Simulation summary

cubic HfZrPtCo (space group F-43m) was studied in PBEsol, where its formation energy per atom equals -0.60 eV atom⁻¹.